DFT results

| crystal | space group | case | method | remark | average carrier speed at the Fermi level [×10⁵ m/s] |
|---|---|---|---|---|---|
| monoclinic CrP2 | C2/m | r2SCAN structure, axes b < c < a | HSE06 | - | 4.20 |
| Pt2NiGe | Fmmm | r2SCAN structure, axes a < b < c | r2SCAN + SOC | - | 2.46 |
| orthorhombic Ir4MgBa2Ge4 | Cmcm | r2SCAN structure, axes b < a < c | LAK | - | 3.39 |
| Li2PdAl | F-43m | r2SCAN structure | r2SCAN | - | 9.77 |
| BaPd2As2 | P4/mmm | r2SCAN structure | r2SCAN | - | 8.22 |
| Lu5Ge3 | P63/mcm | r2SCAN structure | r2SCAN + SOC | - | 3.06 |
| hexagonal Cd2Lu | P6/mmm | r2SCAN structure | PBEsol | the lattice has imaginary phonons at 295 K in one or more functionals | 7.47 |
| monoclinic Al9Ir2 | P2_1/c | r2SCAN structure, axes a < b < c | HSE06 | - | 6.44 |
| tetragonal Ca5Ge3 | I4/mcm | r2SCAN structure | LAK | the structure isn't fully relaxed; its Fermi surface is small, so slight doping could change this greatly | 2.36 |
| cubic CdLi2Ge | Fm-3m | r2SCAN structure | r2SCAN | the lattice has imaginary phonons at 295 K in one or more functionals | 9.99 |
| tetragonal Sn3Sr5 | I4/mcm | r2SCAN structure | PBEsol | the structure isn't fully relaxed | 1.87 |
| LaNiIn | P-62m | r2SCAN structure | r2SCAN | - | 3.44 |
| LuAlB4 | Pbam | r2SCAN structure, axes c < a < b | PBEsol | - | 7.47 |
| hexagonal Al3Zr3C5 | P6_3/mmc | r2SCAN structure | LAK | - | 8.28 |
| orthorhombic Ag3Sb | Pmmn | r2SCAN structure, axes a < c < b | HSE06 | - | 7.24 |
| hexagonal PbCuLa | P6_3/mmc | r2SCAN structure | r2SCAN | - | 5.32 |
| TiPt8 | I4/mmm | r2SCAN structure | r2SCAN | - | 5.46 |
| tetragonal Hf3Si2 | P4/mbm | r2SCAN structure | r2SCAN | - | 3.85 |
| orthorhombic Ga8Cu3Lu3 | Immm | r2SCAN structure, axes a < b < c | LAK | - | 5.33 |
| hexagonal ZnCaGe | P6_3/mmc | r2SCAN structure | HSE06 | its Fermi surface is small, so slight doping could change this greatly | 3.99 |
| orthorhombic WB | - | r2SCAN structure, axes c < a < b | PBEsol | - | 7.70 |
| K | Im-3m | r2SCAN structure | LAK | - | 8.65 |
| Sr3Ir4Sn4 | I-43m | r2SCAN structure | PBEsol | - | 2.69 |
| hexagonal SnGa5Ba5 | P-6m2 | r2SCAN structure | HSE06 | - | 5.28 |
| tetragonal Sn3NiBa | I4mm | r2SCAN structure | r2SCAN + SOC | - | 6.86 |
| monoclinic Al3Y2Si2 | C2/m | r2SCAN structure, axes b < c < a | HSE06 | - | 8.22 |
| tetragonal Rh2LaGe2 | I4/mmm | r2SCAN structure | PBEsol | - | 5.12 |
| hexagonal Ir3Hf5 | P6_3/mcm | r2SCAN structure | HSE06 | - | 2.56 |
| CaPtCd | Pnma | r2SCAN structure, axes b < a < c | r2SCAN + SOC | - | 6.61 |
| La3Ir2 | R-3 | r2SCAN structure | PBEsol | the structure isn't fully relaxed | 2.69 |
| hexagonal Ni6MgGe6 | P6/mmm | r2SCAN structure | PBEsol | - | 4.11 |
| hexagonal Pb3NiLu5 | P6_3/mcm | r2SCAN structure | r2SCAN + SOC | - | 3.04 |